Calculated properties

HSE06-D3(BJ)//r2SCAN+rVV10 gives the etch step (*Si)3Si• + CHF3(g) → (*Si)3SiF + CHF2(g) (the dangling bond taking F from CHF3) on Si(111), with one H on each top Si atom (1.15 nm² cell) (remark: this method missed its lab check on barriers; semilocal DFT tends to lower or remove radicals' barriers) a forward barrier from the adsorbed state of 1.43 eV, a transition-state energy relative to the separated reactants of 1.29 eV, a reverse barrier height measured from the adsorbed product state of 1.64 eV and a max(E_later − E_earlier) over all pairs of states on the reaction pathway, desorption included of 1.43 eV.

B3LYP-D4/C-PCM with no outer waters gives the [MoO3(C9H6NO)(OH)]²⁻ dianion in the aqueous phase (distorted octahedral, singlet, ligand bound by 1 phenolic O and 1 ring N; ligand, in any protonation state: 8-hydroxyquinolinate) a d(O–H) of the most positively charged hydrogen of 0.967 Å, a zero-point energy correction of 397.8 kJ/mol and a coordination number of molybdenum of 6.

PBE0-D3(BJ) predicts that the gas-phase reaction Ta(nPr)F4 → TaHF4 + propene has a transition-state imaginary wavenumber (magnitude) of 385 1/cm, a d(C-H) of the breaking bond in the transition state of 1.693 Å, a d(Ta-C) of the breaking bond in the transition state of 2.389 Å and a Ta-H distance of the forming bond at the TS of 1.812 Å.

ωB97X-D3(BJ) predicts that gaseous Hf(MeCp)(NMe2)⁺ (doublet, rearranged, cation of: (dimethylamido)(methylcyclopentadienyl)hafnium) has a minimum internuclear distance r_min(Hf–C) of 2.421 Å and a Hf-N internuclear distance of 1.959 Å.

GGA-PBEsol predicts that polar orthorhombic (Pca21) HfO2 with Sn on 6.25% of the cation sites (stress-free, one quasi-random Hf30Sn2O64 cell, uniform polarization reversal with the polar and spacer layers swapping roles) (remark: not checked against measurements) has a polarization reversal barrier of 69.0 meV per formula unit, an energy of the switched state referenced to the as-built state, dopants staying on the same sites of 0.0 meV per formula unit and a ½ΔP on switching, c-axis component of 52.8 μC/cm2.

r2SCAN+rVV10 predicts that a full inhibitor layer of p-toluidine (bound by toluidine + OH* → C7H8N* + H2O) on amorphous SiO2 with 4.1 OH per nm² (1.45 nm² cell, 3.4 molecules per nm²) (remark: one patch of a glass that a learned potential made; the full layer is unfavourable at 200 °C and 100 Pa; the slab has a lower form; this layer may not form) has a highest occupied level of the slab relative to vacuum of -4.84 eV and a lowest unoccupied level of the slab relative to vacuum of -1.20 eV.

rev-vdW-DF2 on r2SCAN+rVV10 geometries gives one Fe atom on free-standing graphene with a trivacancy (remark: the same calculation in r2SCAN+rVV10 missed its lab check) a binding energy at the global-minimum site with respect to the free atom, positive if bound of 6.28 eV and an energy of the lowest-energy site referenced to the adatom on the pristine sheet of -5.74 eV.

PW6B95-D3(BJ)//ωB97X-D3(BJ) predicts that the gas-phase abstraction Ni(acac)2 + OH → Ni(CH3C(O)CHC(CH2)O)(acac) + H2O (acac: acetylacetonate) (remark: the same calculation in ωB97M-V missed its lab check on transition metals' reaction enthalpies; a ground state's spin is unsure) has a ΔH of reaction at 298 K of -100.4 kJ/mol.

r²SCAN predicts that H trapped at a vacancy of Ni in NiSi (Pnma) (H next to 1 Ni and 1 Si) has an energy quantum of the softest of the three localised hydrogen vibrations with the host held fixed of 60 meV, a H LVM energy (middle of 3 modes, fixed host) of 103 meV and a ħω_max of the three H modes (fixed host) of 196 meV.

HSE06 on r2SCAN geometries predicts that an O atom (bonded to 2 In and 1 Zn at 1.94 to 2.10 Å) in reduced-density amorphous InGaZnO4 (ρ = 4.75 g cm⁻³) (defect-free, quenched sample 7) (remark: such values missed their lab check; a learned potential made the glass) has a ¹⁷O quadrupole coupling constant (C_Q) of 4.40 MHz.

GGA-PBEsol gives F impurity at the Sigma 11 (113) symmetric tilt boundary about [1-10] in fcc Cu (one solute atom per 0.85 nm²) (remark: only its sign in r2SCAN was checked against measurements) a Δ(2γ_int) per solute atom in the Rice-Wang model, solute in the as-cleaved position (negative = embrittling) of -1.70 eV.

rev-vdW-DF2 predicts that the conversion of Al(CH3CH(CH2)CH3)(acac)* to Al(acac)* plus CH3CH(CH2)CH3* on an IrAl(110) slab with a mixed Al/Ir top layer (acac: acetylacetonate) (remark: this method missed its lab check) has an activation barrier relative to the adsorbed reactant of 1.01 eV.

transition-state theory on HSE06-D3(BJ)//r2SCAN+rVV10 predicts that MoCl5 adsorbed on a full inhibitor layer of CF3C2H4SH (bound by CF3C2H4SH + NH2* → C3H4SF3* + NH3; 3.4 per nm²) on amorphous Si3N4 surface with 4.3 NH2 nm⁻² and 4.3 NH nm⁻² (1.16 nm² cell, gas at 10 Pa) (remark: not checked against measurements; one patch of a glass that a learned potential made; the slab has a lower form; with estimated vibrations) has a log10 of the equilibrium site occupancy (fraction of sites) by the intact molecule at 400 °C, neglecting reactions of -9.1.

RPBE//rev-vdW-DF2 gives the dissociation step N2(ad) → 2 N(ad) on tetragonal MoSi2(112) with Si termination and 9.7 × 10¹⁴ preadsorbed N atoms per cm² (1.24 nm² cell) (remark: the surface itself rearranges; the layer rearranges into a lower form than its reference; the layer has a lower arrangement that the search missed; may include a further rebuilding of the surface) an activation energy of the reverse reaction from the separately adsorbed products of 1.85 eV.

PBE0-D3(BJ) gives gaseous SeH(SiH3) a r(Se-H) between the central atom and the ligand of 1.467 Å, a r(Se-Si) between the central atom and the ligand of 2.277 Å, a q(Se) of the central atom, IAO of -0.26 e and a QTAIM atomic charge q(Se) at the central atom of -0.53 e.

TASK predicts that an O vacancy with added NH near the interface of amorphous SiO2 on amorphous InGaZnO4 (model 2) (2.3 Å into the amorphous InGaZnO4 from interface 1) (remark: one site in one model; one charge is only metastable; the glass itself may hold the carrier; the passivant doesn't stay bonded at the defect; includes a wider rearrangement of the stack; an unsure charge correction; the same calculation in HSE06 missed its lab check) has an ε(+4/+3) − E_VBM, a-InGaZnO4 of -0.20 eV.

r²SCAN predicts that a Zn atom (bonded to 4 O; 3.90 Å from the defect) at an O vacancy (charge +2; the missing O was bonded to 1 Ga and 3 Zn; nearest metals Ga at 2.1 Å, Zn at 2.4 Å, Zn at 2.4 Å, Zn at 2.6 Å and Zn at 2.9 Å) in amorphous phase of In-Ga-Zn-O with 1:3:6 cation stoichiometry (remark: not checked against measurements; a learned potential made the glass; includes a lasting rearrangement of the glass; without the cell's charged background, about 0.2 eV higher per unit of positive charge; with the core hole its sign may differ) has an initial-state Zn 1s binding energy relative to the average for zinc in the defect-free film of -0.03 eV and a Zn 1s binding energy shift in the initial-state approximation, relative to the same atom without the defect of -0.19 eV.

harmonic transition-state theory on RPBE//rev-vdW-DF2 gives the dissociation of adsorbed CH3CH(CH3)CH3 into adsorbed CH3C(CH3)CH3 and H on Ru(0001) (remark: the reactant is unbound in this method, so this means little) a log10 of the forward rate constant in s⁻¹ at 200 °C of 0.5, a log10 of the forward rate constant in s⁻¹ at 300 °C of 2.6 and a log10 of the forward rate constant in s⁻¹ at 400 °C of 4.1.

CCSD(T)//ωB97X-D3(BJ) predicts that the gas-phase dissociative electron attachment e⁻ + SnEtCl → SnCl + C2H5⁻ (remark: not checked against measurements) has a thermochemical threshold E_th(0 K) of 2.42 eV.

ωB97X-D3(BJ) gives gaseous PS (name: phosphorus monosulfide) a P-S internuclear distance of 1.880 Å.

PBE0-D3(BJ) predicts that gaseous RhF2 has an energy of the broken-symmetry doublet relative to the quartet of 38.5 kJ/mol.

ωB97M-V//ωB97X-D3(BJ) gives the reaction SnF4(g) + e⁻ → SnF3⁺(g) + F(g) + 2e⁻ (remark: not checked against measurements) a thermochemical threshold E_th(0 K) of 14.65 eV.

ωB97M-V/C-PCM//B3LYP-D4 with no outer waters gives the conversion of [Cu(NH2OH)(H2O)3]⁺ plus NH2OH to [Cu(NH2OH)2(H2O)]⁺ plus 2 H2O in aqueous medium (ligand, in any protonation state: hydroxylamine) (remark: the same calculation in ωB97M-V/SMD missed its lab check) a log10 of the complex formation constant at 25 °C of 3.4.

ωB97M-V/SMD//B3LYP-D4 with 12 explicit outer waters and a learned potential's vibrations gives the aqueous conversion of C2H5O7P2³⁻ (singlet, closed by a hydrogen bond from an acidic OH to another of its oxygens, protonated at alcohol O and phosphoryl O) to C2H5O7P2³⁻ (singlet, protonated at alcohol O and phosphoryl O) (ligand, in any protonation state: 1-hydroxyethane-1,1-diphosphonate) (remark: not checked against measurements; unsure by about 10 kJ/mol) a standard Gibbs energy change at 25 °C of 17.0 kJ/mol.

r²SCAN gives Al on Hf's site in a stack of monoclinic HfO2(010) between Mo(110) electrodes with 5.6 more O per nm² (3.3 Å from the electrode's outer plane at interface 1, in the monoclinic HfO2, at a site bonded to 7 O, 9.4×10¹³ per cm²) (remark: one site in one model; includes another atom's leaving its site; only its sign was checked against measurements) an electron injection barrier shift (positive = EWF increase) of 0.05 eV.

HSE06 ΔSCF on r2SCAN geometries gives a pair made of an O vacancy and O-site C in monoclinic zirconium oxide (P21/c, #14) (charge -2, on the O site with 4 Zr at 2.15 to 2.27 Å, atom: C with 4 Zr at 2.11 to 2.18 Å and 2 O at 2.64 to 2.73 Å, part of the defect) (remark: such values missed their lab check) a ΔE_B(C 1s) relative to C_i (q = +4) of -12.41 eV.

r2SCAN-D4//PBE0-D3(BJ) predicts that the gas-phase reaction SiMe3(NHMe) → SiHMe3 + HN=CH2 (remark: not checked against measurements) has an enthalpy change of the reaction at 298 K of 167.7 kJ/mol.

DFT-LDA gives a 5-layer stack of MoS2 in AbA BaB AcA CaC AcA stacking (sites lettered from the bottom, anions in capitals) (remark: not checked against measurements) a valence band maximum with respect to the top-surface vacuum level of -5.459 eV and a conduction band minimum relative to the top vacuum level of -4.663 eV.

PBEsol ΔSCF on r2SCAN+rVV10 geometries predicts that a surface Ru atom (bonded to 6 Al and 4 Ru, and to Cl of the adsorbate; 0.1 Å above the adsorbate-free surface's top heavy atom; one of 4 alike) beside intact adsorbed WCl6 on bare RuAl(110) surface (coverage 1.00 per nm²) (remark: its lab check passed, but had no case like this; its calibration, in a metal, may not carry over; at best metastable, as a reacted form is lower) has an E_B(Ru 3d5/2) (E_F = 0, calibrated to one experimental line) of 278.62 eV.

LAK predicts that La7Ni16 (I-42m) (r2SCAN structure) has a (ρ₀λ)_a, constant mean free path of 34.0 ×10⁻¹⁶ Ω m², a resistivity–mean free path product for transport along c, constant-λ approximation of 30.4 ×10⁻¹⁶ Ω m² and a product of bulk resistivity and electron mean free path ρ_0λ (constant λ, conductivity averaged over directions) of 32.7 ×10⁻¹⁶ Ω m².

PBE0-D3(BJ)//ωB97X-D3(BJ) gives the removal of one chlorine atom from an isolated ReOCl molecule to leave ReO (remark: not checked against measurements; a ground state's spin is unsure; lacks the spin-orbit correction) a D_0 of 4.72 eV.

r2SCAN+rVV10 predicts that a free-standing (110) film of 8 cation layers cut from polar orthorhombic (Pca21) HfO2 (polar axis c, with 1 HF taken up on each face per 36 Å² cell) (remark: not checked against measurements; sensitive to the arrangement of H; the k-mesh can miss a band edge) has an energy from the valence band maximum to the vacuum level (average of both surfaces) of 7.43 eV, a mean of the top- and bottom-surface EAs of 2.66 eV and a calculated band-gap energy (counting any surface states) of 4.77 eV.